First-principles data

N2 adsorbate on θ-TaN(0001) with 100% NH occupancy of the next N layer sites, coverage 1.12 per nm², intact; r²SCAN+rVV10 (remark: an idealized termination); shortest adsorbate-surface N(ads)···H(surf) contact (non-bonded): 2.53 Å; maximum adsorption-induced N–N bond length change: 0.002 Å